Calculations on MgZn7Se7Te [P3m1, No. 156] with PET-OMAD-S (machine-learned potential) yield an elastic stiffness c44 of 19.28 GPa, a VRH Poisson's ratio of 0.319, a longitudinal sound velocity v_l (polycrystalline) of 4.149 km/s, a S-wave velocity of the polycrystalline material of 2.141 km/s and a Θ_D (elastic) of 249.0 K.

Calculations on Ru3Ta [Pm-3m, No. 221] (fixed VRu3 cell) with r2SCAN yield an elastic stiffness c44 of 242.1 GPa, a VRH Poisson's ratio of 0.314, a longitudinal sound velocity v_l (polycrystalline) of 6.587 km/s, a S-wave velocity of the polycrystalline material of 3.431 km/s and a Θ_D (elastic) of 480.6 K.

With HSE06, we obtain for GaCoPdHf [F-43m, No. 216] an elastic stiffness c44 of 95.63 GPa, a maximum site-projected spin moment of 1.867 Bohr magnetons, a VRH Poisson's ratio of 0.323, a longitudinal sound velocity v_l (polycrystalline) of 4.639 km/s, a S-wave velocity of the polycrystalline material of 2.373 km/s and a Θ_D (elastic) of 317.9 K.

Calculations on In2Pd4SmMg [R-3m, No. 166] with MACE-MPA-0 (machine-learned potential) yield an elastic stiffness c44 of 17.73 GPa, a VRH Poisson's ratio of 0.392, a longitudinal sound velocity v_l (polycrystalline) of 3.620 km/s, a S-wave velocity of the polycrystalline material of 1.525 km/s and a Θ_D (elastic) of 193.2 K.

With SevenNet-0 (machine-learned potential), we obtain for ZnCo3Ca2 [R-3m, No. 166] an elastic stiffness c44 of 17.26 GPa, a VRH Poisson's ratio of 0.356, a longitudinal sound velocity v_l (polycrystalline) of 4.393 km/s, a S-wave velocity of the polycrystalline material of 2.076 km/s and a Θ_D (elastic) of 273.3 K.

Calculations on Cu2PdCo5 [R3m, No. 160] with SevenNet-l3i5 (machine-learned potential) yield an elastic stiffness c44 of 50.59 GPa, a VRH Poisson's ratio of 0.352, a longitudinal sound velocity v_l (polycrystalline) of 5.453 km/s, a S-wave velocity of the polycrystalline material of 2.607 km/s and a Θ_D (elastic) of 383.3 K.

With MACE-MPA-0 (machine-learned potential), we obtain for RuFeCe2Si2 [P-4m2, No. 115] an elastic stiffness c44 of 9.26 GPa and a VRH Poisson's ratio of 0.298.

With MACE-MPA-0 (machine-learned potential), we obtain for CoSr2H5 [I4mm, No. 107] (fixed Sr2IrH5 cell) an elastic stiffness c44 of 20.27 GPa, a VRH Poisson's ratio of 0.192, a longitudinal sound velocity v_l (polycrystalline) of 4.347 km/s, a S-wave velocity of the polycrystalline material of 2.683 km/s and a Θ_D (elastic) of 365.0 K.

With SevenNet-0 (machine-learned potential), we obtain for AgIn2Bi [R3m] an elastic stiffness c44 of 4.34 GPa, a VRH Poisson's ratio of 0.457, a longitudinal sound velocity v_l (polycrystalline) of 2.402 km/s, a S-wave velocity of the polycrystalline material of 0.676 km/s and a Θ_D (elastic) of 75.84 K.

With r2SCAN, we obtain for WO2 [Fm-3m] an elastic stiffness c44 of 86.07 GPa and a VRH Poisson's ratio of 0.459.

Calculations on Mo2RhAl [P4/mmm] with MACE-MPA-0 (machine-learned potential) yield an elastic stiffness c44 of 138.5 GPa, a VRH Poisson's ratio of 0.326, a longitudinal sound velocity v_l (polycrystalline) of 6.314 km/s, a S-wave velocity of the polycrystalline material of 3.211 km/s and a Θ_D (elastic) of 435.0 K.

Calculations on Pt2Mo3W3 [P-4m2, No. 115] with EAM (force field) yield an elastic stiffness c44 of 55.63 GPa, a VRH Poisson's ratio of 0.397, a longitudinal sound velocity v_l (polycrystalline) of 3.669 km/s, a S-wave velocity of the polycrystalline material of 1.515 km/s and a Θ_D (elastic) of 198.8 K.

With PET-OMat-S (machine-learned potential), we obtain for CuIr3Hf2Si4 [P-4m2, No. 115] an elastic stiffness c44 of 50.65 GPa, a VRH Poisson's ratio of 0.409, a longitudinal sound velocity v_l (polycrystalline) of 4.465 km/s, a S-wave velocity of the polycrystalline material of 1.752 km/s and a Θ_D (elastic) of 237.1 K.

With Stillinger-Weber (force field), we obtain for Hg6S2SeTe3 [P3m1, No. 156] an elastic stiffness c44 of 15.53 GPa, a VRH Poisson's ratio of 0.352, a longitudinal sound velocity v_l (polycrystalline) of 2.964 km/s, a S-wave velocity of the polycrystalline material of 1.417 km/s and a Θ_D (elastic) of 153.3 K.

Calculations on AlAgPtSc [F-43m, No. 216] with PBEsol yield an elastic stiffness c44 of 47.22 GPa, a VRH Poisson's ratio of 0.391, a longitudinal sound velocity v_l (polycrystalline) of 4.407 km/s, a S-wave velocity of the polycrystalline material of 1.863 km/s and a Θ_D (elastic) of 246.9 K.

With SevenNet-0 (machine-learned potential), we obtain for PuF3 [P63/m, No. 176] an elastic stiffness c44 of 28.38 GPa, a VRH Poisson's ratio of 0.331, a longitudinal sound velocity v_l (polycrystalline) of 3.152 km/s, a S-wave velocity of the polycrystalline material of 1.584 km/s and a Θ_D (elastic) of 208.6 K.

With PET-OMat-S (machine-learned potential), we obtain for AlCuCo2 [P4/mmm, No. 123] (fixed Ru2CuAl cell) an elastic stiffness c44 of 85.90 GPa, a VRH Poisson's ratio of 0.299, a longitudinal sound velocity v_l (polycrystalline) of 4.452 km/s, a S-wave velocity of the polycrystalline material of 2.384 km/s and a Θ_D (elastic) of 335.6 K.

With PBEsol, we obtain for LiLuPtGe [F-43m] an elastic stiffness c44 of 68.31 GPa, a VRH Poisson's ratio of 0.317, a longitudinal sound velocity v_l (polycrystalline) of 3.941 km/s, a S-wave velocity of the polycrystalline material of 2.038 km/s and a Θ_D (elastic) of 268.5 K.

Calculations on MoWV6 [P4/mmm, No. 123] with SevenNet-l3i5 (machine-learned potential) yield an elastic stiffness c44 of 19.45 GPa, a VRH Poisson's ratio of 0.439, a longitudinal sound velocity v_l (polycrystalline) of 5.388 km/s, a S-wave velocity of the polycrystalline material of 1.777 km/s and a Θ_D (elastic) of 249.6 K.

Calculations on LuBaTe2Cl [P4/mmm, No. 123] with PET-MAD-S 1.6 (machine-learned potential) yield an elastic stiffness c44 of 13.39 GPa, a VRH Poisson's ratio of 0.284, a longitudinal sound velocity v_l (polycrystalline) of 3.527 km/s, a S-wave velocity of the polycrystalline material of 1.937 km/s and a Θ_D (elastic) of 197.4 K.

Calculations on Ni9CrSc2 [P4/mmm, No. 123] with PET-OMat-S (machine-learned potential) yield an elastic stiffness c44 of 100.4 GPa, a VRH Poisson's ratio of 0.285, a longitudinal sound velocity v_l (polycrystalline) of 5.844 km/s, a S-wave velocity of the polycrystalline material of 3.203 km/s and a Θ_D (elastic) of 463.3 K.

With PET-OMat-S (machine-learned potential), we obtain for GaAlPd5Cd [I4mm, No. 107] an elastic stiffness c44 of 60.98 GPa, a VRH Poisson's ratio of 0.346, a longitudinal sound velocity v_l (polycrystalline) of 4.425 km/s, a S-wave velocity of the polycrystalline material of 2.148 km/s and a Θ_D (elastic) of 287.9 K.

With SevenNet-0 (machine-learned potential), we obtain for RuScSr2O6 [P4/mmm, No. 123] an elastic stiffness c44 of 51.21 GPa, a VRH Poisson's ratio of 0.297, a longitudinal sound velocity v_l (polycrystalline) of 6.336 km/s, a S-wave velocity of the polycrystalline material of 3.405 km/s and a Θ_D (elastic) of 479.2 K.

With rev-vdW-DF2, we obtain for PtTiS2Se2 [P-3m1, No. 164] (fixed TiSnS2Se2 cell) an elastic stiffness c44 of 6.26 GPa and a VRH Poisson's ratio of 0.177.

With SevenNet-l3i5 (machine-learned potential), we obtain for GaCdGd [P63/mmc, No. 194] an elastic stiffness c44 of 28.85 GPa, a VRH Poisson's ratio of 0.306, a longitudinal sound velocity v_l (polycrystalline) of 3.479 km/s, a S-wave velocity of the polycrystalline material of 1.840 km/s and a Θ_D (elastic) of 215.1 K.

With SevenNet-0 (machine-learned potential), we obtain for Ta2Ca3O3S4 [P63, No. 173] an elastic stiffness c44 of 21.70 GPa, a VRH Poisson's ratio of 0.330, a longitudinal sound velocity v_l (polycrystalline) of 4.099 km/s, a S-wave velocity of the polycrystalline material of 2.063 km/s and a Θ_D (elastic) of 257.9 K.

Calculations on KAgPtF6 [P312] with PET-MAD-S 1.6 (machine-learned potential) yield an elastic stiffness c44 of 12.12 GPa, a VRH Poisson's ratio of 0.373, a longitudinal sound velocity v_l (polycrystalline) of 2.696 km/s, a S-wave velocity of the polycrystalline material of 1.212 km/s and a Θ_D (elastic) of 155.4 K.

With MACE-MPA-0+D3(BJ) (machine-learned potential), we obtain for P2Se3 [P-3m1, No. 164] an elastic stiffness c44 of 16.61 GPa and a VRH Poisson's ratio of 0.316.

Calculations on RuMnSi4 [P4/mmm, No. 123] with MACE-MPA-0 (machine-learned potential) yield an elastic stiffness c44 of 102.0 GPa, a VRH Poisson's ratio of 0.255, a longitudinal sound velocity v_l (polycrystalline) of 7.742 km/s, a S-wave velocity of the polycrystalline material of 4.442 km/s and a Θ_D (elastic) of 614.1 K.

With PET-OMAD-S (machine-learned potential), we obtain for SiSn [I-4] an elastic stiffness c44 of 35.27 GPa, a VRH Poisson's ratio of 0.297, an empirically predicted hardness H_V of 4.125 GPa, a longitudinal sound velocity v_l (polycrystalline) of 4.541 km/s, a S-wave velocity of the polycrystalline material of 2.439 km/s and a Θ_D (elastic) of 271.8 K.

Calculations on Au5In [P-62m] with SevenNet-l3i5 (machine-learned potential) yield an elastic stiffness c44 of 3.70 GPa, a VRH Poisson's ratio of 0.466, a longitudinal sound velocity v_l (polycrystalline) of 2.778 km/s, a S-wave velocity of the polycrystalline material of 0.700 km/s and a Θ_D (elastic) of 89.40 K.

With MACE-MPA-0 (machine-learned potential), we obtain for Pb2Ag2LaCa [P-3m1, No. 164] an elastic stiffness c44 of 22.76 GPa, a VRH Poisson's ratio of 0.253, a longitudinal sound velocity v_l (polycrystalline) of 2.893 km/s, a S-wave velocity of the polycrystalline material of 1.664 km/s and a Θ_D (elastic) of 183.3 K.